Crystal & Symmetry & System & Theory & Remark & Formation energy with Fermi level in mid gap [eV] \\
\hline
Mg3As2 & No. 206 & Mn_Mg, at the allowed chemical potentials that minimize its formation energy & r2SCAN with HSE06 band edges & further charges may be stable & 0.24 \\